Simulation summary

formula & system & functional & remark & result \\
\hline
bare α-Al2O3(0001) & surface Al atom (bonded to 3 O, and to Cl of the adsorbate; 0.3 Å above the adsorbate-free surface's top heavy atom; one of 3 alike) beside intact adsorbed TaCl5, coverage 0.73 per nm² & PBEsol ΔSCF on r2SCAN+rVV10 geometries & its lab check passed, but had no case like this; its calibration, in a metal, may not carry over & binding energy Eb of the aluminum 2p3/2 level with respect to the vacuum level of the surface without adsorbates (calibrated to one measured line) 78.75 eV \\
clean (110) surface of RuAl & surface Al atom (bonded to 6 Ru and 3 Al, and to N, C and Co of the adsorbate; 0.2 Å below the adsorbate-free surface's top heavy atom) beside intact adsorbed Co(CO)3(NO), adsorbed at an areal density of 1.00/nm² & PBEsol ΔSCF on r2SCAN+rVV10 geometries & its lab check passed, but had no case like this; its calibration, in a metal, may not carry over; at best metastable, as a reacted form is lower & EB(Al 2p3/2) (EF = 0, calibrated to one experimental line) 72.42 eV \\
bare Al(111) & surface Al atom (bonded to 9 Al, and to C of the adsorbate; level with the adsorbate-free surface's top heavy atom) beside the adsorbed product of the step Ru(dmbd)(CO)3 → Ru(dmbd)(CO)2* + CO* (dmbd = 2,3-dimethylbutadiene), coverage 0.91 per nm² & PBEsol ΔSCF on r2SCAN+rVV10 geometries & its lab check passed, but had no case like this; the product may have lower forms & EB(Al 2p3/2) (EF = 0, calibrated to one experimental line) 72.90 eV; binding energy offset of the aluminum 2p3/2 photoemission peak from the substrate's own peak 0.26 eV \\
Si(100)-(2×1) with the dangling bond of every dimer atom saturated by one H & Al atom (in AlCl2; bonded to 2 Cl, and to Si of the surface) of the adsorbed product of the step Si-H* + AlCl3 → Si-AlCl2* + HCl, adsorbed at an areal density of 0.85/nm² & r2SCAN ΔSCF on r2SCAN+rVV10 geometries & its lab check passed, but had no case like this; its calibration, in a metal, may not carry over; the product may have lower forms & binding energy Eb of the aluminum 2p3/2 level with respect to the vacuum level of the surface without adsorbates (calibrated to one measured line) 79.38 eV \\
clean (10-10) surface of AlN & surface Al atom (bonded to 3 N, and to N of the adsorbate; level with the adsorbate-free surface's top heavy atom) beside intact adsorbed NH3, adsorbed at an areal density of 1.08/nm² & HSE06 ΔSCF on r2SCAN+rVV10 geometries & its lab check passed, but had no case like this; its calibration, in a metal, may not carry over & binding energy Eb of the aluminum 2p3/2 level with respect to the vacuum level of the surface without adsorbates (calibrated to one measured line) 77.84 eV \\
bare NiAl(110) & surface Al atom (bonded to 6 Ni and 4 Al, and to F of the adsorbate; 0.1 Å above the adsorbate-free surface's top heavy atom) beside reacted WF6 (split into F5W (on Al and Ni) and F (on Al)), coverage 1.08 per nm² & PBEsol ΔSCF on r2SCAN+rVV10 geometries & its lab check passed, but had no case like this; its calibration, in a metal, may not carry over; other products may be lower & EB(Al 2p3/2) (EF = 0, calibrated to one experimental line) 72.86 eV \\
amorphous SiO₂ with a surface OH density of 4.1 nm⁻² & Al atom (bonded to 3 Cl, and to O of the surface) of intact adsorbed AlCl3, adsorbed at an areal density of 0.69/nm² & HSE06 ΔSCF on r2SCAN+rVV10 geometries & its lab check passed, but had no case like this; one small patch, and a learned potential made the glass; the surface is metastable, as it has a lower form; its calibration, in a metal, may not carry over & binding energy Eb of the aluminum 2p3/2 level with respect to the vacuum level of the surface without adsorbates (calibrated to one measured line) 81.10 eV \\
bare Ru(0001) & Al atom (in C4H10AlO; bonded to O and C, and to 2 Ru of the surface) of reacted AlMe2(OiPr) (split into C4H10AlO (on Ru) and CH3 (on Ru)), coverage 0.99 per nm² & r2SCAN ΔSCF on r2SCAN+rVV10 geometries & its lab check passed, but had no case like this; its calibration, in a metal, may not carry over; other products may be lower & EB(Al 2p3/2) (EF = 0, calibrated to one experimental line) 72.50 eV \\